With LDA, we obtain for the (11-20) surface of ScAl2 (P6/mmm) (13.4 Å film) (remark: doubtful: it includes the strain energy of another functional's geometry) a surface formation energy of 1.53 J/m2.

With PBEsol, we obtain for tetragonal YGe(0 0 1) surface (I41/amd) (5.3 Å thick film) a surface formation energy of 1.06 J/m2.

Calculations on tetragonal Al5Ni(1 1 0) surface (P4/mmm) (3.9 Å thick film) with MACE-MPA-0 (machine-learned potential) yield a surface formation energy of 1.12 J/m2.

With HSE06, we obtain for monoclinic Rh3Ir7(1 0 0) surface (C2/m) (13.5 Å thick film) (remark: doubtful: it includes the strain energy of another functional's geometry) a surface formation energy of 3.05 J/m2.